Calculated properties

PET-OMat-S (machine-learned potential) gives HfTi3Mo2Pt2 (I4mm) (remark: without LO-TO splitting) a maximum zone-center phonon frequency (no LO-TO splitting) of 278 cm⁻¹. MACE-MPA-0 (machine-learned potential) gives Nb4CuAgAl6 (C2/m) (remark: without LO-TO splitting) a maximum zone-center phonon frequency (no LO-TO splitting) of 304 cm⁻¹.